Relaxed structures from a DFT study of these cases:
- an inhibitor layer of 1-hexene (bound by BuCHCH2 → BuCHCH2*) on bare Mo(110)
- a full inhibitor layer of 1-hexene (bound by BuCHCH2 → BuCHCH2*) on bare Mo(110)

They can include metastable forms and reference structures, such as a clean host or a free molecule. Learned potentials proposed many of the starting structures, and made any amorphous part.

A slab (C36H66Mo88), relaxed in r2SCAN+rVV10 with the first 44 atoms held:
190
Lattice="12.9631 0 0 -6.1003 11.8623 0 0 0 27.5" pbc="T T F"
Mo 6.482 0 6
Mo 9.15 0.539 6
Mo 11.819 1.078 6
Mo 1.525 1.618 6
Mo 4.194 2.157 6
Mo 6.863 2.696 6
Mo 9.532 3.235 6
Mo -0.762 3.774 6
Mo 1.906 4.314 6
Mo 4.575 4.853 6
Mo 7.244 5.392 6
Mo -3.05 5.931 6
Mo -0.381 6.47 6
Mo 2.288 7.01 6
Mo 4.957 7.549 6
Mo 7.625 8.088 6
Mo -2.669 8.627 6
Mo 0 9.166 6
Mo 2.669 9.706 6
Mo 5.338 10.245 6
Mo -4.957 10.784 6
Mo -2.288 11.323 6
Mo 0 0 8.223
Mo 2.669 0.539 8.223
Mo 5.338 1.078 8.223
Mo 8.007 1.618 8.223
Mo 10.676 2.157 8.223
Mo 0.381 2.696 8.223
Mo 3.05 3.235 8.223
Mo 5.719 3.774 8.223
Mo 8.388 4.314 8.223
Mo -1.906 4.853 8.223
Mo 0.763 5.392 8.223
Mo 3.431 5.931 8.223
Mo 6.1 6.47 8.223
Mo 8.769 7.01 8.223
Mo -1.525 7.549 8.223
Mo 1.144 8.088 8.223
Mo 3.813 8.627 8.223
Mo 6.482 9.166 8.223
Mo -3.813 9.706 8.223
Mo -1.144 10.245 8.223
Mo 1.525 10.784 8.223
Mo 4.194 11.323 8.223
Mo 1.521 1.636 10.439
Mo 4.21 2.121 10.438
Mo 6.842 2.709 10.445
Mo 9.546 3.217 10.444
Mo 1.914 4.304 10.419
Mo 4.953 7.555 10.439
Mo 7.64 8.059 10.447
Mo -2.68 8.651 10.436
Mo 0.024 9.133 10.419
Mo 5.354 10.232 10.436
Mo 9.14 0.547 10.467
Mo 11.804 1.061 10.479
Mo -0.746 3.799 10.485
Mo 4.568 4.857 10.475
Mo 7.253 5.382 10.455
Mo -3.048 5.927 10.478
Mo -0.392 6.481 10.461
Mo 2.275 6.988 10.471
Mo 2.686 9.729 10.481
Mo -4.963 10.8 10.474
Mo -2.293 11.319 10.459
Mo 0.38 11.85 10.485
Mo -0.004 0.031 12.644
Mo 8.038 1.567 12.62
Mo 0.376 2.69 12.601
Mo 3.028 3.272 12.615
Mo 5.75 3.734 12.609
Mo 8.376 4.345 12.646
Mo -1.982 4.83 12.643
Mo 8.73 7.026 12.639
Mo -1.506 7.511 12.62
Mo 3.831 8.586 12.604
Mo 6.478 9.208 12.632
Mo -3.846 9.658 12.624
Mo -1.115 10.238 12.634
Mo 1.439 10.761 12.648
Mo 2.664 0.479 12.672
Mo 5.303 1.068 12.657
Mo 10.651 2.194 12.666
Mo 0.863 5.396 12.741
Mo 3.418 5.928 12.665
Mo 6.093 6.45 12.67
Mo 1.123 8.099 12.658
Mo 4.278 11.346 12.761
H 3.657 1.849 13.646
H 4.53 7.012 13.772
H 3.724 9.959 14.046
C 9.571 0.913 14.217
C 1.45 3.728 14.163
C 6.762 4.86 14.167
C 7.727 5.911 14.197
C 0.038 6.849 14.194
C 5.943 10.706 14.246
C -1.824 11.449 14.236
C 2.458 4.731 14.28
C 4.966 9.628 14.268
C -1.295 6.282 14.448
C 8.208 0.431 14.485
C -3.224 11.076 14.475
H -1.329 5.146 14.556
H -3.402 9.948 14.579
H 1.982 11.174 14.633
H 10.843 2.683 14.674
H 1.349 8.548 14.718
H 5.621 1.26 14.784
H 1.087 3.265 15.09
H 6.383 4.495 15.133
C 10.283 1.828 15.194
C 0.736 7.725 15.213
H 4.808 9.151 15.238
C 5.011 0.432 15.258
H 7.656 0.892 15.308
H -1.853 6.658 15.311
H 9.059 7.192 15.284
H -3.733 11.504 15.342
H 0.022 0.307 15.52
C 8.235 6.495 15.5
C 6.515 11.136 15.594
H 11.104 1.298 15.681
H 8.587 3.035 15.749
C 2.969 5.101 15.669
H 3.326 6.138 15.662
H 1.511 7.156 15.732
H 6.867 8.117 15.713
H -0.936 8.992 15.696
H -0.309 11.668 15.705
H 7.406 10.529 15.787
H 3.437 1.753 15.938
H 3.866 4.498 15.866
H 8.673 5.687 16.102
C 9.414 2.508 16.243
C -0.154 8.432 16.227
C 7.174 7.245 16.303
C 4.212 1.106 16.367
H 6.283 6.615 16.41
H 10.532 4.325 16.509
H 0.979 5.266 16.506
H 1.1 10.15 16.538
H 4.579 11.371 16.549
H 5.534 2.764 16.722
C 1.972 4.916 16.816
H -0.661 7.674 16.838
C 5.583 11.014 16.803
H 8.964 1.733 16.876
H 3.693 0.34 16.955
H 1.852 3.85 17.04
H -4.145 9.397 16.988
C 10.195 3.479 17.12
C 0.626 9.367 17.142
H 5.467 9.958 17.073
C 5.123 1.916 17.284
H -3.172 7.965 17.3
H 11.104 2.99 17.49
H 5.983 1.298 17.571
H 1.446 8.815 17.617
H 12.4 0.954 17.728
C 7.661 7.688 17.683
C -4.034 8.536 17.654
H -1.094 10.532 17.76
H 2.498 6.72 17.851
H 8.425 4.411 17.958
C 6.115 11.773 18.012
C 2.398 5.652 18.079
H 6.86 8.252 18.174
C -0.257 9.994 18.213
H 3.53 2.999 18.277
C 9.369 3.978 18.299
H 7.836 6.804 18.306
H 7.092 11.361 18.295
H 3.397 5.316 18.38
C 4.412 2.409 18.536
H -3.788 8.914 18.648
H 0.298 10.697 18.837
H 10.298 0.306 18.935
H 9.899 4.74 18.874
H 0.419 5.811 18.943
H -0.679 9.227 18.866
H 9.124 3.155 18.976
H 4.076 1.566 19.146
H 5.062 3.031 19.153
C 1.416 5.46 19.225
C 5.163 11.726 19.198
H 1.328 4.404 19.492
H 4.977 10.695 19.513
H 11.658 0.409 20.057
H 1.722 6.006 20.119

A slab (C36H66Mo88), relaxed in r2SCAN+rVV10 with the first 44 atoms held:
190
Lattice="12.9631 0 0 -6.1003 11.8623 0 0 0 27.5" pbc="T T F"
Mo 6.482 0 6
Mo 9.15 0.539 6
Mo 11.819 1.078 6
Mo 1.525 1.618 6
Mo 4.194 2.157 6
Mo 6.863 2.696 6
Mo 9.532 3.235 6
Mo -0.762 3.774 6
Mo 1.906 4.314 6
Mo 4.575 4.853 6
Mo 7.244 5.392 6
Mo -3.05 5.931 6
Mo -0.381 6.47 6
Mo 2.288 7.01 6
Mo 4.957 7.549 6
Mo 7.625 8.088 6
Mo -2.669 8.627 6
Mo 0 9.166 6
Mo 2.669 9.706 6
Mo 5.338 10.245 6
Mo -4.957 10.784 6
Mo -2.288 11.323 6
Mo 0 0 8.223
Mo 2.669 0.539 8.223
Mo 5.338 1.078 8.223
Mo 8.007 1.618 8.223
Mo 10.676 2.157 8.223
Mo 0.381 2.696 8.223
Mo 3.05 3.235 8.223
Mo 5.719 3.774 8.223
Mo 8.388 4.314 8.223
Mo -1.906 4.853 8.223
Mo 0.763 5.392 8.223
Mo 3.431 5.931 8.223
Mo 6.1 6.47 8.223
Mo 8.769 7.01 8.223
Mo -1.525 7.549 8.223
Mo 1.144 8.088 8.223
Mo 3.813 8.627 8.223
Mo 6.482 9.166 8.223
Mo -3.813 9.706 8.223
Mo -1.144 10.245 8.223
Mo 1.525 10.784 8.223
Mo 4.194 11.323 8.223
Mo 1.522 1.639 10.44
Mo 4.207 2.124 10.438
Mo 6.843 2.71 10.446
Mo 9.546 3.217 10.44
Mo 1.909 4.308 10.423
Mo 4.956 7.562 10.437
Mo 7.646 8.062 10.443
Mo -2.678 8.647 10.437
Mo 0.025 9.134 10.429
Mo 5.358 10.228 10.436
Mo 9.139 0.55 10.467
Mo 11.806 1.061 10.479
Mo -0.746 3.797 10.482
Mo 4.568 4.861 10.477
Mo 7.25 5.382 10.456
Mo -3.05 5.929 10.475
Mo -0.399 6.474 10.454
Mo 2.276 6.991 10.474
Mo 2.691 9.736 10.486
Mo -4.957 10.804 10.473
Mo -2.289 11.319 10.461
Mo 0.381 11.859 10.477
Mo 8.052 1.553 12.624
Mo 0.388 2.694 12.605
Mo 3.022 3.277 12.619
Mo 5.749 3.735 12.601
Mo 8.379 4.342 12.645
Mo -1.976 4.819 12.627
Mo 8.727 7.03 12.638
Mo -1.485 7.509 12.626
Mo 1.119 8.077 12.625
Mo 3.847 8.632 12.641
Mo 6.5 9.209 12.62
Mo -3.839 9.659 12.626
Mo -1.102 10.239 12.641
Mo 0.007 0.03 12.652
Mo 2.675 0.479 12.674
Mo 5.312 1.066 12.656
Mo 10.663 2.201 12.664
Mo 3.421 5.927 12.656
Mo 6.085 6.464 12.664
Mo 1.443 10.757 12.679
Mo 0.868 5.412 12.756
Mo 4.294 11.351 12.751
H 3.685 1.863 13.638
H 2.27 9.263 13.653
H 4.527 7.023 13.77
C 6.758 4.861 14.146
C 9.599 0.911 14.21
C 1.457 3.73 14.178
C 7.716 5.92 14.196
C 0.005 6.901 14.243
C 4.944 9.7 14.179
C -1.82 11.469 14.231
C 2.457 4.74 14.285
C 5.939 10.716 14.256
C -1.287 6.208 14.406
C 8.248 0.409 14.491
H -1.228 5.06 14.469
C -3.211 11.074 14.476
H -3.373 9.942 14.575
H 2.05 11.153 14.644
H 10.925 2.639 14.668
H 5.652 1.252 14.792
H 1.1 3.269 15.108
H 6.372 4.491 15.108
H 4.59 9.271 15.122
C 10.307 1.824 15.188
H 1.396 8.262 15.219
C 5.027 0.432 15.26
H 7.703 0.859 15.326
H -1.874 6.483 15.289
H -3.723 11.491 15.347
H 9.022 7.153 15.378
C 8.162 6.485 15.53
C 0.571 7.591 15.484
H -0.014 0.285 15.597
C 6.504 11.103 15.619
H 11.09 1.268 15.706
H 8.582 3.018 15.653
C 2.991 5.144 15.654
H 3.124 6.232 15.675
H 6.834 8.155 15.673
H -1.051 9.003 15.679
H -0.305 11.648 15.701
H 4.005 4.734 15.756
H 7.411 10.507 15.766
H 3.503 1.802 15.957
H 1.028 6.823 16.115
C 9.43 2.571 16.188
H 10.477 4.442 16.236
H 8.521 5.659 16.159
H 6.15 6.661 16.288
C 7.068 7.26 16.263
C -0.424 8.378 16.332
C 4.237 1.103 16.377
H 1.096 4.948 16.681
H 4.632 11.388 16.679
H 0.857 10.025 16.828
C 5.596 10.886 16.828
H 3.669 0.342 16.922
H 9.017 1.845 16.901
H 5.565 2.727 16.869
C 10.184 3.661 16.947
C 2.155 4.725 16.863
H -1.1 7.692 16.855
H 5.365 9.819 16.925
H -0.777 2.805 17.008
H 2.207 3.638 17.002
H -4.186 9.285 17.079
C 5.165 1.826 17.35
C 0.279 9.259 17.359
H -3.333 7.806 17.501
H 6.031 1.183 17.556
C -1.548 3.169 17.694
H 9.496 4.136 17.655
C 7.466 7.655 17.685
C -4.188 8.432 17.765
H -1.468 10.465 17.778
H 1.013 8.665 17.919
H 12.645 0.549 18.012
H 2.612 6.509 17.956
C 2.611 5.428 18.135
H 6.66 8.253 18.124
C 6.241 11.365 18.122
H -1.099 3.969 18.285
H 3.651 5.155 18.347
H 7.546 6.752 18.302
C -0.698 9.914 18.325
H 7.163 10.798 18.294
H 11.162 2.351 18.375
H 3.595 2.792 18.496
C 4.484 2.182 18.663
H -4.013 8.816 18.773
H -1.209 9.162 18.931
H -0.202 10.612 19.003
H 4.168 1.277 19.188
H 0.707 5.456 19.162
H 4.406 11.817 19.178
H 5.15 2.738 19.327
C 1.73 5.112 19.335
C 5.311 11.221 19.319
H 1.688 4.036 19.523
H 4.998 10.182 19.451
H 2.095 5.595 20.244
H 5.786 11.549 20.245

A slab (C36H66Mo88), relaxed in r2SCAN+rVV10 with the first 44 atoms held:
190
Lattice="12.9631 0 0 -6.1003 11.8623 0 0 0 27.5" pbc="T T F"
Mo 6.482 0 6
Mo 9.15 0.539 6
Mo 11.819 1.078 6
Mo 1.525 1.618 6
Mo 4.194 2.157 6
Mo 6.863 2.696 6
Mo 9.532 3.235 6
Mo -0.762 3.774 6
Mo 1.906 4.314 6
Mo 4.575 4.853 6
Mo 7.244 5.392 6
Mo -3.05 5.931 6
Mo -0.381 6.47 6
Mo 2.288 7.01 6
Mo 4.957 7.549 6
Mo 7.625 8.088 6
Mo -2.669 8.627 6
Mo 0 9.166 6
Mo 2.669 9.706 6
Mo 5.338 10.245 6
Mo -4.957 10.784 6
Mo -2.288 11.323 6
Mo 0 0 8.223
Mo 2.669 0.539 8.223
Mo 5.338 1.078 8.223
Mo 8.007 1.618 8.223
Mo 10.676 2.157 8.223
Mo 0.381 2.696 8.223
Mo 3.05 3.235 8.223
Mo 5.719 3.774 8.223
Mo 8.388 4.314 8.223
Mo -1.906 4.853 8.223
Mo 0.763 5.392 8.223
Mo 3.431 5.931 8.223
Mo 6.1 6.47 8.223
Mo 8.769 7.01 8.223
Mo -1.525 7.549 8.223
Mo 1.144 8.088 8.223
Mo 3.813 8.627 8.223
Mo 6.482 9.166 8.223
Mo -3.813 9.706 8.223
Mo -1.144 10.245 8.223
Mo 1.525 10.784 8.223
Mo 4.194 11.323 8.223
Mo 1.519 1.634 10.43
Mo 4.205 2.128 10.433
Mo 6.849 2.718 10.43
Mo 9.55 3.218 10.439
Mo 1.924 4.294 10.437
Mo -0.382 6.468 10.44
Mo 4.954 7.563 10.44
Mo 7.632 8.06 10.445
Mo -2.689 8.651 10.445
Mo 5.353 10.233 10.439
Mo 9.14 0.544 10.466
Mo 11.798 1.062 10.48
Mo -0.747 3.794 10.486
Mo 4.567 4.864 10.467
Mo 7.259 5.39 10.454
Mo -3.042 5.925 10.478
Mo 2.268 6.997 10.477
Mo 0.016 9.142 10.455
Mo 2.685 9.73 10.487
Mo -4.965 10.788 10.473
Mo -2.273 11.317 10.459
Mo 0.379 11.849 10.484
Mo -0.001 0.027 12.635
Mo 2.661 0.541 12.646
Mo 5.305 1.104 12.631
Mo 8.031 1.571 12.603
Mo 0.386 2.726 12.62
Mo 3.063 3.283 12.603
Mo 5.727 3.743 12.593
Mo 8.375 4.34 12.644
Mo -1.98 4.805 12.647
Mo 8.704 7.015 12.647
Mo -1.488 7.455 12.617
Mo 3.827 8.605 12.618
Mo 6.484 9.217 12.639
Mo -3.807 9.68 12.63
Mo 1.446 10.761 12.643
Mo 10.648 2.172 12.672
Mo 3.419 5.951 12.65
Mo 6.099 6.452 12.672
Mo 1.116 8.121 12.662
Mo -1.188 10.28 12.697
Mo 0.832 5.416 12.755
Mo 4.278 11.353 12.778
H -2.182 8.852 13.636
H 1.117 1.129 13.717
H 4.536 7.02 13.761
C 6.757 4.843 14.148
H 3.757 9.96 14.083
C 4.296 0.078 14.231
C 9.515 0.916 14.225
C 1.483 3.759 14.166
C 7.718 5.898 14.221
C 0.017 6.827 14.225
C -2.807 10.938 14.181
C 2.49 4.764 14.259
C 4.994 9.643 14.296
C 5.971 10.723 14.268
C 8.15 0.423 14.464
C -1.318 6.26 14.47
H -1.353 5.119 14.564
H 1.935 11.164 14.616
H 11.051 2.399 14.747
H 1.306 8.547 14.739
H 1.126 3.317 15.104
H 6.362 4.444 15.093
H -3.179 10.52 15.125
C 10.224 1.795 15.239
C 0.701 7.722 15.237
H 7.567 0.874 15.27
H -1.891 6.629 15.325
H 4.846 9.163 15.266
H 5.364 1.561 15.372
H 8.778 7.347 15.419
H -0.111 0.389 15.562
C 4.757 0.659 15.557
H 8.389 2.892 15.614
C 3.035 5.146 15.632
H 3.353 6.195 15.619
C 8.153 6.452 15.567
C 6.572 11.171 15.604
H -0.99 8.963 15.733
H -5.391 10.728 15.692
H 3.961 4.576 15.788
H 1.482 7.162 15.759
H 10.819 1.158 15.903
H 6.306 7.486 15.946
H 2.886 1.644 15.959
H 9.845 3.768 15.991
H -0.675 11.801 16.046
C 9.381 2.779 16.068
H 8.793 5.712 16.067
C -0.187 8.427 16.255
C 3.612 1.022 16.5
C 6.984 6.808 16.482
H 0.996 10.203 16.494
H 1.099 5.307 16.581
H 6.402 5.902 16.689
H 4.725 11.123 16.737
H 3.076 0.108 16.785
C 2.098 4.92 16.818
H -0.667 7.673 16.891
C 5.782 10.859 16.873
H 1.969 3.848 16.995
C 0.598 9.4 17.127
H 5.8 9.784 17.078
H 8.8 0.292 17.32
H 7.379 1.323 17.471
C 9.254 2.413 17.547
H 4.413 2.754 17.491
H 7.822 8.437 17.612
H 1.471 8.888 17.551
H 12.469 0.816 17.849
C 8.405 1.178 17.824
C 4.088 1.74 17.758
C 7.423 7.433 17.8
H 2.842 6.631 17.886
H -1.147 10.464 17.856
H 10.258 2.27 17.966
H 8.823 3.267 18.081
C 2.614 5.578 18.092
C 6.348 11.605 18.076
H 4.973 1.23 18.154
H 8.253 6.85 18.216
H -5.569 11.311 18.22
C -0.242 9.992 18.25
H 3.567 5.116 18.378
H 5.424 8.026 18.417
H 2.087 2.221 18.455
C 3.017 1.796 18.84
C 6.291 7.493 18.817
H 0.311 10.748 18.812
H 8.359 0.963 18.894
H 0.688 5.993 18.988
H -0.556 9.216 18.952
H 5.957 6.486 19.08
H 2.787 0.791 19.204
C 1.623 5.487 19.244
H 4.52 11.688 19.234
C 5.558 11.366 19.354
H 1.382 4.447 19.475
H 5.545 10.306 19.617
H 3.332 2.398 19.694
H 6.597 7.995 19.737
H 12.082 0.052 20.197
H 2.014 5.95 20.152

A slab (C42H77Mo88), relaxed in r2SCAN+rVV10 with the first 44 atoms held:
207
Lattice="12.9631 0 0 -6.1003 11.8623 0 0 0 27.5" pbc="T T F"
Mo 6.482 0 6
Mo 9.15 0.539 6
Mo 11.819 1.078 6
Mo 1.525 1.618 6
Mo 4.194 2.157 6
Mo 6.863 2.696 6
Mo 9.532 3.235 6
Mo -0.762 3.774 6
Mo 1.906 4.314 6
Mo 4.575 4.853 6
Mo 7.244 5.392 6
Mo -3.05 5.931 6
Mo -0.381 6.47 6
Mo 2.288 7.01 6
Mo 4.957 7.549 6
Mo 7.625 8.088 6
Mo -2.669 8.627 6
Mo 0 9.166 6
Mo 2.669 9.706 6
Mo 5.338 10.245 6
Mo -4.957 10.784 6
Mo -2.288 11.323 6
Mo 0 0 8.223
Mo 2.669 0.539 8.223
Mo 5.338 1.078 8.223
Mo 8.007 1.618 8.223
Mo 10.676 2.157 8.223
Mo 0.381 2.696 8.223
Mo 3.05 3.235 8.223
Mo 5.719 3.774 8.223
Mo 8.388 4.314 8.223
Mo -1.906 4.853 8.223
Mo 0.763 5.392 8.223
Mo 3.431 5.931 8.223
Mo 6.1 6.47 8.223
Mo 8.769 7.01 8.223
Mo -1.525 7.549 8.223
Mo 1.144 8.088 8.223
Mo 3.813 8.627 8.223
Mo 6.482 9.166 8.223
Mo -3.813 9.706 8.223
Mo -1.144 10.245 8.223
Mo 1.525 10.784 8.223
Mo 4.194 11.323 8.223
Mo 6.852 2.715 10.438
Mo 9.546 3.212 10.43
Mo -0.409 6.476 10.438
Mo 4.955 7.553 10.447
Mo 7.619 8.072 10.446
Mo -2.697 8.653 10.417
Mo 0.011 9.137 10.414
Mo 2.67 9.721 10.447
Mo -2.263 11.302 10.421
Mo 6.49 -0.001 10.453
Mo 9.151 0.553 10.461
Mo 11.829 1.081 10.508
Mo 1.538 1.646 10.503
Mo 4.196 2.109 10.48
Mo -0.759 3.813 10.478
Mo 1.9 4.276 10.471
Mo 4.564 4.841 10.492
Mo 7.243 5.377 10.452
Mo 9.895 5.934 10.457
Mo 2.265 7.005 10.46
Mo 5.342 10.236 10.463
Mo -4.943 10.818 10.474
Mo 0.044 0.014 12.646
Mo 5.38 1.091 12.613
Mo 8.052 1.552 12.61
Mo 5.714 3.761 12.642
Mo 8.364 4.35 12.62
Mo -2.011 4.808 12.6
Mo 3.32 5.882 12.635
Mo 8.718 7.023 12.601
Mo -1.506 7.51 12.604
Mo 1.087 8.084 12.647
Mo 3.763 8.567 12.631
Mo 6.542 9.232 12.638
Mo -3.8 9.694 12.642
Mo -1.12 10.261 12.569
Mo 1.497 10.724 12.575
Mo 10.675 2.136 12.671
Mo 0.799 5.392 12.749
Mo 4.312 11.212 12.745
Mo 2.709 0.509 12.787
Mo 0.318 2.673 12.751
Mo 3.119 3.234 12.783
Mo 6.047 6.547 12.756
H 4.836 5.414 13.626
H -3.142 8.188 13.65
H 2.686 7.508 13.708
C 5.312 8.186 14.097
C 9.613 1.054 14.184
C 6.89 4.854 14.192
C 7.808 5.93 14.247
C -0.102 6.904 14.217
C -2.63 10.734 14.199
H 2.63 10.846 14.183
C -1.607 11.712 14.189
C 8.477 0.135 14.319
C 1.081 1.155 14.261
C 2.334 4.72 14.329
C 4.97 9.575 14.274
C -1.403 6.242 14.379
C 2.423 1.685 14.512
C 0.925 4.269 14.534
H -1.415 5.1 14.49
H 2.61 2.798 14.64
H 0.742 3.165 14.675
H 5.296 7.575 14.995
H 5.944 1.142 15.127
H 10.802 2.61 15.091
H 6.494 4.469 15.143
H 1.142 8.468 15.087
H 12.429 0.082 15.231
H -2.032 6.584 15.201
H -2.958 10.344 15.172
H 8.006 0.136 15.308
C 5.28 0.308 15.418
H 2.904 1.268 15.386
C 10.111 1.8 15.408
H 0.391 4.699 15.386
C 0.494 7.63 15.414
C 0.471 0.445 15.469
H 4.14 4.892 15.485
H 9.096 7.151 15.46
C 3.097 5.215 15.577
H 3.15 6.313 15.609
C 8.324 6.394 15.608
H -0.137 11.335 15.628
H 8.396 3.069 15.679
C 4.835 10.013 15.733
H -5.028 11.418 15.706
H 4.368 10.999 15.796
H 1.171 6.944 15.94
H -1.174 8.903 15.91
H 10.729 1.13 16.018
H 8.811 5.534 16.089
H 6.824 7.842 16.056
H 5.847 10.137 16.136
C 9.033 2.417 16.291
H 3.095 8.829 16.271
C -0.501 8.199 16.418
H -0.17 2.243 16.503
C 7.274 6.978 16.549
H 4.083 1.653 16.645
C 4.604 0.695 16.737
C 0.409 1.336 16.714
H 8.386 1.623 16.682
H 6.474 6.247 16.721
C 4.083 9.073 16.678
H -1.128 7.393 16.817
H 4.622 8.124 16.767
H 1.426 1.674 16.944
H 2.371 3.645 16.879
C 2.585 4.719 16.93
H -2.25 11.809 17.017
H 10.204 4.039 17.083
H -3.358 8.521 17.138
H 1.634 5.202 17.186
H -4.821 9.5 17.22
H 0.795 9.728 17.206
C 9.617 3.193 17.465
H 6.322 1.657 17.571
C 0.212 8.876 17.58
C -4.257 8.712 17.728
H 11.744 0.413 17.782
C -0.161 0.643 17.943
C 5.629 0.857 17.855
H 7.796 4.293 17.902
H 4.487 4.363 17.863
C 7.849 7.46 17.88
H 0.13 11.809 17.945
H 10.325 2.553 18.005
C 3.602 4.989 18.033
H 3.948 6.026 17.955
H 0.943 8.173 17.992
C 3.955 9.69 18.072
H 3.19 10.476 18.053
H -5.76 11.539 18.082
H -1.485 10.019 18.304
H 4.896 10.191 18.321
C 8.542 3.686 18.424
H 8.432 6.662 18.352
H 7.018 7.678 18.561
H -3.935 9.1 18.697
C -0.732 9.325 18.685
H 8.016 2.843 18.881
H 2.749 8.093 18.931
H 4.408 2.12 19.122
H -0.456 2.472 19.074
H -1.264 8.469 19.11
C 4.982 1.192 19.19
C 0.001 1.487 19.201
H 8.961 4.292 19.23
C 3.643 8.674 19.163
H 4.468 7.966 19.275
H 1.059 1.645 19.425
C 3.045 4.743 19.428
H 4.295 0.401 19.503
H 2.66 3.724 19.524
H -0.197 9.823 19.496
H 2.216 5.424 19.639
H 5.725 1.319 19.98
H -0.458 1.013 20.07
H 3.487 9.157 20.13
H 3.803 4.89 20.2
